3C-Ag(100)/tetragonal NaMgAs(001) junction | r²SCAN+rVV10 (remark: this method failed a lab check: work of separation) | work of separation: 0.647 J/m²
tetragonal Ga2Te5(100)/triclinic Bi4O7(010) junction | r²SCAN+rVV10 | work of separation: 0.378 J/m² | shortest distance across: 3.00 Å | interface dipole: 1.06 eV
cubic Rb2S(110)/rhombohedral RbLaS2(10-14) junction | r²SCAN+rVV10 | work of separation: 0.438 J/m² | shortest distance across: 2.94 Å | interface dipole: -0.856 eV
hexagonal SrIn2P2(20-21) surface (space group No. 194) | r²SCAN+rVV10 (remark: may be polar) | surface energy: 0.94 J/m2
face-centered cubic Al(100) contact on cubic CaS(100) | r²SCAN+rVV10 with HSE06 band edges (remark: this method failed a lab check: a barrier's change between two metals on one substrate) | electron barrier: 0.699 eV | hole barrier: 2.70 eV
monolayer PtTeSe stacked on monolayer HfNCl | r²SCAN+rVV10 with HSE06 band edges | electron barrier from the lower sheet into the upper: -0.444 eV
CaF2-type NiSi2(111) contact on orthorhombic Ca3VN3(010) | r²SCAN+rVV10 with HSE06 band edges (remark: this method failed a lab check: a barrier's change between two metals on one substrate) | electron barrier: 0.947 eV | hole barrier: 0.960 eV
Fm-3m CsF(100) on F-43m TmNiSb(110) | r²SCAN+rVV10 with HSE06 band edges (remark: 4f levels left out) | valence offset (film less substrate): -6.29 eV | conduction offset (film less substrate): 0.676 eV
Ho contact to Cd2SeTe(001) | r2SCAN | interface energy: -2.77 J/m²
orthorhombic MgGeN2(010)/hexagonal ZnO(11-20) junction | r²SCAN+rVV10 | work of separation: 3.32 J/m² | shortest distance across: 1.88 Å | interface dipole: -0.370 eV
orthorhombic Cu2GeTe3(010)/B1 MgO(100) junction | r²SCAN+rVV10 (remark: this method failed a lab check: work of separation) | work of separation: 0.314 J/m²
Pm-3m TmTl(100) on I-42d CuInS2(110) | r²SCAN+rVV10 (remark: this method failed a lab check: work of separation) | work of separation: 2.39 J/m²